{"formula": "MoRu2Ni", "sg": "P4/mmm", "xc": "HSE12", "average DOS within approximately ±0.2 eV of the Fermi level [states/eV per atom]": 0.333, "mean carrier speed at the Fermi energy [10⁵ m/s]": 8.276}
{"formula": "MgHfPtZn", "sg": "P42/mmc", "xc": "PET-OMAD-S (machine-learned potential)", "lowest Γ-point phonon frequency excluding acoustic modes (imaginary reported as negative) [cm-1]": 48.61}
{"formula": "Al3GaBP5", "sg": "Cm", "case": "+2% uniaxial strain along [001], other dimensions held", "xc": "PET-OMat-S+D3(BJ) (machine-learned potential)", "strain energy [meV per atom]": 3.535, "uniaxial stress σ (positive in tension) [GPa]": 3.051}
{"formula": "zinc metasilicate", "sg": "R3c", "xc": "PBEsol", "θD^el [K]": 832.3}
{"formula": "CGe2Si5", "sg": "Pmm2", "xc": "GFN1-xTB (tight binding)", "V/N [Å³/atom]": 19}
{"formula": "CCl3F3Sn", "sg": "C2/m", "xc": "r²SCAN+D3(BJ)", "remark": "doubtful", "harmonic mean of the directional hole effective masses [m0]": 3.371}
{"formula": "Li3NpO4", "sg": "Fmmm", "xc": "r²SCAN", "V/N [Å³/atom]": 10}
{"formula": "VNi5As", "sg": "P4/mmm", "xc": "PBEsol+SOC", "calculated bandgap [eV]": 0.0}
{"formula": "Hf3Zr2VN6", "sg": "P3m1", "xc": "PBEsol+DMFT", "largest long-lived d-shell local moment in the paramagnetic state [μ_B]": 0.822, "largest unscreened (instantaneous) d-shell local moment [μ_B]": 1.894, "mass enhancement m*/m": 1.404}
{"formula": "W2NbSe6", "sg": "Cm", "xc": "rev-vdW-DF2", "V/N [Å³/atom]": 21}
{"formula": "LuNb2Al4", "sg": "I4/mmm", "xc": "optB88-vdW", "V/N [Å³/atom]": 18}
{"formula": "C4H15B11Br6Pb", "sg": "P-1", "xc": "HSE06+D3", "V/N [Å³/atom]": 14}
{"formula": "Heusler Co2MnGa", "experiment": "saturation moment per atom 1.01 μB (L21, spontaneous magnetisation at 4.2 or 5 K)", "xc": "r²SCAN", "net magnetic moment μ [μB per atom]": 1.1}
{"formula": "Ca3Ga", "sg": "P4/mmm", "xc": "PBEsol", "single-crystal elastic constant C13 [GPa]": 19.62, "single-crystal elastic constant C33 [GPa]": 33.15, "single-crystal elastic constant C44 [GPa]": 20.65, "Hill-averaged Poisson ratio": 0.232, "polycrystalline longitudinal sound velocity [km/s]": 4.384, "S-wave velocity of the polycrystalline material [km/s]": 2.590}
{"formula": "Cd5HgS3TeSe2", "sg": "Cm", "case": "under biaxial strain of -2.4% in the (001) plane, other dimensions fixed", "xc": "HSE06", "calculated bandgap [eV]": 1.1}
{"formula": "RbBrCl2", "sg": "R-3m", "xc": "r²SCAN", "CBM effective mass [m0]": 1.15}